Crystal & Symmetry & Functional & Vertical energy spacing from the valence band edge to the next band below [eV] & Minimum energy separation to the next conduction band for states near the CBM [eV] & Smallest separation ΔE_min to the next band for near-edge hole states [eV] \\
\hline
trigonal V2Tl2K2O7 & P-3m1 & r²SCAN & 0.89 & 0.00 & 0.79 \\